An In-for-C substitution (InC) in 4H-SiC (4H polytype, hexagonal (h) C site, charge +1, 2 unpaired electrons, no free-carrier scattering, 1e20 defects/cm³, averaged over directions) was studied in HSE06 (partly with r²SCAN force constants) + T-matrix and Boltzmann transport (remark: the same calculation in r2SCAN missed its lab check on dopants that give free carriers; the defect's scattering is probably a little low; leaves out scattering by the defect's spin or reorientation; from a small supercell, whose images affect the defect strongly), where its κ_lat at room temperature with boundary scattering (L = 20 nm) equals 22.7 W/(m K), its κ_lat at room temperature with boundary scattering (L = 100 nm) equals 43.8 W/(m K) and its κ_lat at room temperature with boundary scattering (L = 1000 nm) equals 66.3 W/(m K).